{"formula": "NbAsO5", "sg": "P4/nmm", "case": "molybdenum incorporated on the arsenic sublattice, 1-in-4 replacement", "xc": "mBJ", "total spin magnetic moment of the cell [μB]": 1, "maximum local spin moment [μB]": 0.586}
{"formula": "TaSe2", "sg": "P6_3/mmc", "xc": "optB88-vdW", "formation energy from the elements [eV/atom]": -0.8}